Computed values

Calculations on aqueous [Ni(C4H5NO4)(H2O)3] (octahedral, triplet, ligand bound by 1 amine N and 2 carboxyl O; ligand, in any protonation state: L-aspartate) with ωB97M-V/SMD//B3LYP-D4 with no outer waters yield a minimum Wiberg bond order between Ni and a carboxyl O of the ligand of 0.19, a Ni–O(ligand carboxyl) Wiberg bond order (max.) of 0.20, a WBI(Ni–N_amine) of 0.23 and a Ni–OH2 Wiberg bond index of 0.14.